First-principles data

According to r2SCAN+U, Mg2MnTeO6 (No. 146) has a bulk modulus of 149 GPa.
According to r2SCAN+rVV10, C11H9ClN2O2 (No. 2) has a bulk modulus of 13 GPa.
At the DFT (r2SCAN) level, YSc2Zr3N6 (No. 12) shows a bulk modulus of 228 GPa.
According to DFT (r2SCAN), K3Cu2MgF9 (No. 123) has a bulk modulus of 85 GPa.